DFT results

1. TiNbSe in P4/nmm: r2SCAN+rVV10 E<sub>f</sub> -0.9 eV/atom
2. CaLaY<sub>2</sub>In<sub>4</sub> in R-3m: r²SCAN E<sub>f</sub> -0.6 eV/atom
3. VPt<sub>6</sub>Zn in P4/mmm: r²SCAN E<sub>f</sub> -0.5 eV/atom
4. Pm(SeO<sub>3</sub>)Cl in Pnma: r²SCAN E<sub>f</sub> -2.2 eV/atom